{"formula": "Na2RuBr6", "sg": "R-3", "xc": "optPBE-vdW", "largest spin moment on one atom [μB]": 1.384}
{"formula": "LuCoGaO4", "sg": "Cm", "case": "at a pressure of 6 GPa", "xc": "r²SCAN+rVV10", "largest spin moment on one atom [μB]": 2.492}
{"formula": "Hf2Mo2TiO10", "sg": "R3m", "xc": "DFT-PBEsol", "remark": "doubtful: two programs disagree under PBEsol", "largest spin moment on one atom [μB]": 1.731}
{"formula": "Eu2MgH6", "sg": "P-3m1", "xc": "DFT-r2SCAN", "largest spin moment on one atom [μB]": 6.560}